Computed values

Compound, Symmetry, System, Functional, Result
rhombohedral Co₂Cu₅, R3̄m, "Ga-on-Co substitution (Ga_{Co}), 25% Ga", r2SCAN, lattice constant a 2.543 Å; lattice constant c 43.29 Å; mean distance from the doped site to its 12 nearest neighbours 2.569 Å; change in volume per atom 2.801 %
tetragonal Hg₂GeSiAs₄, I4̄, -, r2SCAN, lattice constant a 5.955 Å; lattice constant c 11.19 Å
rhombohedral CdIn₂GeO₆, R3, -, r2SCAN, lattice constant a 5.399 Å; lattice constant c 14.35 Å
tetragonal MnN, I4/mmm, "Li-on-Mn substitution (Li_{Mn}), 1 in 16", PBEsol, lattice constant a 2.888 Å; lattice constant c 4.028 Å; mean distance from the doped site to its 6 nearest neighbours 2.089 Å; change in volume per atom -1.300 %